Simulation summary

compound & symmetry & case & theory & result \\
\hline
NaPd5 & P6/mmm & - & r2SCAN & density 8.72 g/cm³; energy above competing phases 111 meV/atom; cohesive energy 3.57 eV/atom; states at Fermi level 0.78 per eV per atom \\
Sc4Ir7As6 & Im-3m & - & r2SCAN & magnetic moment 0.00 μB per atom \\
Mo$_2$Sc$_2$MgBa$_5$O$_{15}$ & P6$_3$/mmc, no. 194 & - & HSE06 & formation energy -2.85 eV per atom \\
Ir$_3$RhSi$_2$ & P$\bar{4}$m2, no. 115 & (112) surface & r2SCAN & work function 5.03 eV \\
Ga$_7$Cs$_3$Ge$_6$As$_4$ & F$\bar{4}$3m, no. 216 & - & r2SCAN+rVV10 & magnetic moment 0.00 μB per atom \\
CoTh & Pm$\bar{3}$m, no. 221 & - & r2SCAN & bulk modulus 85 GPa \\
Sr4BeSb2Te2 & Pccm & - & r2SCAN+rVV10 & bulk modulus 39 GPa \\
AuNb3N4 & R-3m & - & a learned potential, on a structure that the potential relaxed and DFT didn't & volume by a learned potential, on a structure that it relaxed and DFT didn't 11.62 Å³ per atom; formation energy by a learned potential, on a structure that it relaxed and DFT didn't -0.697 eV per atom; energy above rivals by a learned potential, on a structure that it relaxed and DFT didn't 286 meV per atom \\
YCd(OH)3Cl2 & P21/m & - & HSE06+D3 & formation energy -1.81 eV per atom \\
BaPbCdF6 & P3m1 & - & r2SCAN+U & formation energy -3.05 eV per atom \\
Ti$_2$Au$_3$LiO$_6$ & C2/m, no. 12 & - & HSE06 & calculated least direct gap 1.69 eV; calculated band gap with spin-orbit coupling 1.36 eV \\
LiBS2 & I-42d & - & HSE06 & calculated least direct gap 3.38 eV \\
Ti$_4$GaGe$_2$SbO$_{16}$ & Pmma, no. 51 & - & r2SCAN+rVV10 & formation energy -2.57 eV per atom \\
Ti$_5$KO$_8$ & Cm, no. 8 & - & r2SCAN & volume 12.2 Å³ per atom \\
ordered RbInTe$_{1.5}$Se$_{0.5}$ & Fmm2, no. 42 & (100) surface & r2SCAN+rVV10 & surface energy 0.27 J/m² \\
LiGaBr4 & I-4 & - & r2SCAN & formation energy -1.24 eV per atom \\